Simulation summary

| formula | space group | case | theory | remark | result |
|---|---|---|---|---|---|
| the reaction cyclo[C(CHC)CHCHCHCH]* → CHCHCHC(CH)CHC* on Rh(111) | - | - | harmonic transition-state theory on optB88-vdW//rev-vdW-DF2 | the same calculation in rev-vdW-DF2 missed its lab check on barriers | log10 of the forward rate constant in s⁻¹ at 200 °C -0.1; log10 of the forward rate constant in s⁻¹ at 300 °C 2.2; log10 of the forward rate constant in s⁻¹ at 400 °C 3.8; log10 kr (s⁻¹) for the reverse reaction at 300 °C 7.7 |
| otherwise clean Si(001)-2×1, with one P atom just under the site | - | reaction H* + H* → H2(g) (recombinative desorption) at neighbouring atoms of two dimers in one row (Si-H and Si-H), 2.36 nm² cell | r²SCAN+rVV10 | a bare dimer is flat rather than buckled in some state | zero-point vibrational energy (ZPVE) correction to the reaction energy for forming the separated products -0.16 eV |
| gas-phase reaction Sn(OH)4 → Sn(OH)3 + OH | - | - | ωB97M(2)//PBE0-D3(BJ) | not checked against measurements | BDE at 298 K 377.0 kJ/mol |
| bare monoclinic-phase HfO2 (-111) substrate | - | surface Hf atom (bonded to 5 O, and to F of the adsorbate; 1.1 Å below the adsorbate-free surface's top heavy atom) beside reacted F2 (split into 2 × F (on Hf)), surface coverage 0.76 nm⁻² | r²SCAN ΔSCF on r²SCAN+rVV10 geometries | its lab check passed, but had no case like this; other products may be lower; less sure for a transition metal in a compound | ΔBE(Hf 4f7/2) vs. the substrate peak 0.23 eV; initial-state part of BE(Hf 4f7/2) − BE(substrate Hf 4f7/2) 0.01 eV; final-state relaxation term in BE(Hf 4f7/2) − BE(substrate Hf 4f7/2) 0.22 eV |
| methylated amorphous SiO2 (a model of SiOCH), with 2.8 Si-CH3 and 1.4 OH per nm² | - | (2,4-dimethylpentadienyl)(ethylcyclopentadienyl)ruthenium adsorbed on a full inhibitor layer of (dimethylamino)trimethylsilane (bound by SiMe3(NMe2) + H* → SiC3H9* + C2H7N; 0.7 per nm²), 1.45 nm² cell, gas at 10 Pa | transition-state theory on HSE06-D3(BJ)//r²SCAN+rVV10 | not checked against measurements; one patch of a glass that a learned potential made; the slab may have a lower form; with estimated vibrations | log10 θ_mol,eq (fractional, non-reactive) at 250 °C -8.4 |
| β-Si3N4 (0001) surface with NH2 and NH densities of 6.0 and 6.0 nm⁻², respectively | - | reaction N-H* + B2H6 → N-B2H5* + H2 (first ligand exchange), 1.50 nm² simulation cell | r²SCAN+rVV10 | other bonds change too; the saddle covers only a later part of the step | transition-state interatomic distance of the H–H bond made in the reaction 0.84 Å; TS distance between the B and N atoms that become bonded 1.44 Å; R(N-H) in the transition-state geometry, bond broken 1.64 Å; R(B-H) in the transition-state geometry, bond broken 1.54 Å; lower bound on the TS imaginary frequency 465 1/cm |
| amorphous Al2O3 surface bearing 7.2 OH groups per nm² | - | phenol adsorbed, 1.11 nm² periodic slab model | ωB97M-V//r²SCAN+rVV10 | not checked against measurements; includes a surface proton's move; one patch of a glass that a learned potential made; the slab has a lower form | non-dissociative adsorption energy (negative if bound) -1.30 eV |
| C | Fd-3m | Rh_C, +1 charge state, excluding phonon scattering by free carriers | r²SCAN + T-matrix and Boltzmann transport | this method missed its lab check on dopants that give free carriers | lattice thermal conductivity at room temperature for a defect concentration of 1 × 10¹⁷ cm⁻³ 2310 W m-1 K-1; lattice thermal conductivity at room temperature for a defect concentration of 1 × 10¹⁸ cm⁻³ 2170 W m-1 K-1; lattice thermal conductivity κl (300 K, 1e19 defects/cm³) 1560 W m-1 K-1; lattice contribution to the thermal conductivity at room temperature with 1 × 10²⁰ defects per cm³ 549 W m-1 K-1 |
| reaction MoCp(CO)2(NO)* → Mo(cyclo[CCHCHCHCH])(CO)2(NO)* + H* on Mo(111) | - | - | rev-vdW-DF2 | the barrier may be too low, as DFT didn't follow the whole path; it probably has a faster way to split | carbon-hydrogen distance in the activated complex (bond being broken) 1.71 Å; transition-state imaginary-mode wavenumber with immobile slab atoms, sign dropped 728 1/cm; Bader charge on the adsorbate in the transition state (net) -2.96 e; change in forward activation energy on including zero-point energy -0.22 eV |
| bare RuAl(110) surface | - | F atom (in F5Mo; bonded to Mo, and to Al of the surface; F-Mo 2.20 Å, F-surface Al 1.83 Å; one of 2 alike) of reacted MoF6 (split into F5Mo (on Al and Ru) and F (on Al and Ru)), surface coverage 1.00 nm⁻² | r²SCAN ΔSCF on r²SCAN+rVV10 geometries | not checked against measurements; other products may be lower | F 1s binding energy shift relative to F bonded to Mo in gas-phase MoF6 (work function of the adsorbate-free surface added) -3.92 eV; F 1s CLS in the initial-state approximation, relative to F bonded to Mo in gas-phase MoF6, after addition of the adsorbate-free slab's work function -1.71 eV; F 1s BE shift due to final-state effects, referenced to F bound to Mo in MoF6 vapor (WF of the adsorbate-free surface added to the BE) -2.21 eV |
| interstitial H in amorphous Ga2O3 | - | charge +1, as a hydroxyl whose O is bonded to Ga at 1.87 Å, Ga at 1.98 Å, with the next O 2.06 Å from H | r2SCAN | a learned potential made the glass; this method's wavenumbers just missed their lab check | harmonic O–H stretch wavenumber 3712 1/cm; O–H distance 0.967 Å; q_Bader(H) 0.60 e |
| gas-phase dissociation ZrCl3(StBu)⁻ → ZrCl3 + StBu⁻ | - | - | ωB97M-V//ωB97X-D3(BJ) | not checked against measurements | reaction energy for dissociation at 0 K 3.20 eV |
| the gas-phase dissociative ionization e⁻ + AlH(OMe) → AlH⁺ + OCH3 + 2 e⁻ | - | - | r²SCAN-D4//ωB97X-D3(BJ) | not checked against measurements | 0 K thermochemical limit for the reaction 11.57 eV |
| reaction Si(OH)3-OSi(OH)3 + HF + H3PO4 (aq, Si-O cleavage, SiO2 cluster model) | - | 1 M pre-complexed etchant, +3 explicit H2O, associative route | ωB97M-V/C-PCM//B3LYP-D4 | this method missed its lab check; the change with temperature is unreliable | log10 of the Eyring rate constant per bond (s⁻¹) at 80 °C and 1 M preassociated etchant 1.3; log10 of the Eyring rate constant per bond (s⁻¹) at 160 °C and 1 M preassociated etchant 1.1 |
| gas-phase ion-pair formation e⁻ + MeOH → OCH3⁺ (rearranged) + H⁻ + e⁻ | - | parent molecule: methanol | B2GP-PLYP-D3(BJ)//ωB97X-D3(BJ) | not checked against measurements | 0 K thermochemical limit for the reaction 10.99 eV |
| pristine Ru(0001) | - | reaction Ru(tmm)(CO)3 → Ru(tmm)(CO)2* + CO* (Ru(tmm)(CO)3 = tricarbonyl(trimethylenemethane)ruthenium) at a full inhibitor layer of HCOOH (bound by HCOOH → CHO2* + ½ H2; 7.6 per nm²), less one molecule per cell,, 1.57 nm² periodic slab model | rev-vdW-DF2//r²SCAN+rVV10 | not checked against measurements; the inhibitors move aside, over an unknown barrier; the top may be a constrained point on the way into the layer | saddle-point energy relative to the isolated reactants 0.08 eV; ΔE‡ shift of the TS level by the inhibitor (inhibited − uninhibited, best site on each) 3.42 eV |
| H loss from BH2OCH(CH2N(CH3)2)(CH3)* to give BHOCH(CH2N(CH3)2)(CH3)* + H* on the Cu(111) facet | - | - | harmonic transition-state theory on RPBE//rev-vdW-DF2 | the reactant is unbound in this method, so this means little | log10 of the forward rate constant in s⁻¹ at 200 °C 11.1; log10 of the forward rate constant in s⁻¹ at 300 °C 11.5; log10 of the forward rate constant in s⁻¹ at 400 °C 11.7 |
| electron-impact ion-pair formation from gas-phase PbCl2 giving PbCl⁺ and Cl⁻ | - | - | PBE0-D3(BJ)//ωB97X-D3(BJ) | not checked against measurements | 0 K thermochemical limit for the reaction 7.32 eV |
| V_Ga–O_N complex at the 180° (10-10) domain wall in wurtzite GaN | - | IDB* zigzag wall, q = -2, defect sites (0.333, 0.667, 0) and (0.333, 0.667, -0.5) in the paraelectric reference cell, 99 Å² of wall per defect, wall kept planar as it moves | LDA on r²SCAN+rVV10 geometries | not checked against measurements; the defect partly reverses its neighbours; uncorrected for its images' field, which can attract the wall | activation energy for the domain wall to step through the defect (easier direction) 2.150 eV; migration barrier for the domain-wall step through the defect, harder direction 2.714 eV; ΔE_barrier for the DW to pass the defect, overall, easier direction 3.723 eV; overall DW propagation barrier across the defect site (harder direction) 4.756 eV |
| gas-phase reaction In(NMe2)(OH)2 → In(OH)2 + NMe2 | - | - | r²SCAN-D4//PBE0-D3(BJ) | not checked against measurements | BDE at 298 K 189.5 kJ/mol |
| IrO2 | P42/mnm | (001) surface orientation, [100] transport direction, no grain boundaries, purely diffuse surface scattering | r²SCAN + a Boltzmann size-effect model | not checked against measurements; its bulk resistivity comes from a calculation that missed its lab check | resistivity at 295 K for a film thickness of 5 nm 14.4 μΩ cm; resistivity at 295 K for a film thickness of 10 nm 10.8 μΩ cm; resistivity at 295 K for a film thickness of 20 nm 8.87 μΩ cm |
| zircon-type ZrSiO4 | - | V_O-V_O, charge 0, atom: O with 1 Si at 1.64 Å and 2 Zr at 2.14 to 2.21 Å, 2.4 Å from the defect | HSE06 ΔSCF on r²SCAN geometries | such values missed their lab check | binding-energy shift of the O 1s photoemission peak from its position in the defect-free material 0.11 eV |
| wurtzite GaN | P63mc | N_i-Al_Ga, charge +2, spin 1/2, about C1 symmetry, nucleus: N with 1 N at 1.18 Å and 2 Ga at 2.06 to 2.12 Å, 1.18 Å from the atom with the most spin | r²SCAN on HSE06 geometries | - | ¹⁴N nuclear quadrupole coupling constant 4.12 MHz; atomic spin population (Voronoi partitioning) 0.267 electrons |
| amorphous In-Ga-Zn oxide (In:Ga:Zn = 3:2:1) | - | In atom (bonded to 4 O; to 5 O without the defect; 2.53 Å from the defect) at an O vacancy (charge +2; the missing O was bonded to 3 In and 1 Ga; nearest metals In at 2.1 Å, In at 2.5 Å, In at 2.5 Å, Ga at 2.8 Å and Ga at 3.7 Å) | LAK on r²SCAN geometries | such values missed their lab check, which had only other elements; a learned potential made the glass | nuclear quadrupole interaction constant C_Q(¹¹⁵In) 224 MHz |
| ordered Hf0.5Zr0.5O2 | Pc | V_O-C_O, polar orthorhombic phase, Hf and Zr in alternate (001) planes, charge -1, spin 1/2, on the O site with 1 Hf and 2 Zr at a mean 2.11 Å and the O site with 2 Hf and 2 Zr at a mean 2.19 Å, about C1 symmetry, nucleus: C with 2 Zr at 2.08 to 2.18 Å and 2 Hf at 2.12 to 2.15 Å, part of the defect, 4.43 Å from the atom with the most spin | HSE06 | this charge is never the stable one | smallest-magnitude principal value of the ¹³C hyperfine tensor 2.58 MHz; A(¹³C) principal value (second largest in magnitude) 3.02 MHz; principal ¹³C hyperfine coupling constant of largest magnitude 17.0 MHz; core-polarization contribution to the ¹³C isotropic hyperfine coupling constant -4.33 MHz |
| RhAl | Pm-3m | C trapped at a vacancy of Rh, C next to 4 Al and 1 Rh | r2SCAN | - | lowest of the three local vibrational mode energies of C (host atoms fixed) 54 meV; energy quantum of the second-highest of the three localised carbon vibrations with the host held fixed 77 meV; highest vibrational mode energy ħω of C (host atoms fixed) 77 meV |
| gaseous Zr(NEt2)2⁻ | - | doublet, anion of: bis(diethylamido)zirconium | ωB97X-D3(BJ) | - | central atom–ligand distance d(Zr–N) 2.073 Å; angle subtended at Zr by two N atoms 131 degrees |
| rutile TiO2 supercell (16 formula units) with 1 Zr substituting for Ti | - | stress-free, space group Fmm2, the ideal rutile cell's axes a ≤ b | PBEsol | not checked against measurements | unit-cell dimension a 4.609 Å; cell length b 4.609 Å; c-axis lattice constant 2.962 Å; V/f.u. 31.45 Å³; maximum lattice angle deviation from 90° 0.2 degrees |
| H3PO4-mediated Si–O bond scission in the SiO2 model cluster Si(OSiH3)F2-OSiH3 in water | - | explicit solvation by 3 further H2O, 1 mol dm⁻³ etchant, by an associative mechanism | DLPNO-CCSD(T)/CBS//B3LYP-D4 plus ωB97M-V/SMD solvation | this method missed its lab check | free energy of activation ΔG_act (25 °C, max. rise from reactants or any prior minimum) 71.8 kJ/mol; log10 of the reaction rate per bond in 1/s from the Eyring equation at 25 °C with 1 M etchant 0.2 |
| SiC | F-43m | 1/2[1-10](111) slip, on the shuffle plane, slip plane stretched equibiaxially by 2% | PBEsol on r²SCAN geometries | not checked against measurements | unstable SFE with both in-plane and out-of-plane relaxation 3432 mJ/m² |
| Pt | Fm-3m | migration of the H interstitial, H2 pressure of 1 bar, dilute-solution approximation, neglecting tunneling and compound formation | r²SCAN + harmonic transition-state theory | this method missed its lab check on activation energies; run without spin, though r2SCAN would give the crystal moments; rough, as the barrier is comparable to kT | log₁₀ of the permeability Φ (atoms m⁻¹ s⁻¹) at 100 °C 10.9; log₁₀ of the permeability Φ (atoms m⁻¹ s⁻¹) at 400 °C 14.7; log₁₀ of the permeability Φ (atoms m⁻¹ s⁻¹) at 800 °C 16.4 |
| clean anatase TiO2(101) surface | - | ordered monolayer of the amine C6H7N (R-NH2 → RNH2*, R = phenyl), areal density 5.17 nm⁻², 2-molecule supercell | optB88-vdW on rev-vdW-DF2 geometries | this kind of calculation missed its lab check; such changes were mostly too negative | change in work function after coating, taken as the vacuum-level step with band bending neglected -2.35 eV |